Computed values

With DFT-r2SCAN, we obtain for monoclinic Ta4Ti2C3P3 (C2/c, #15) a mean atomic volume of 13.1 Å³/atom. With r²SCAN+rVV10, we obtain for K2NaAlBi2 (Ibam) a mean atomic volume of 33.6 Å³/atom.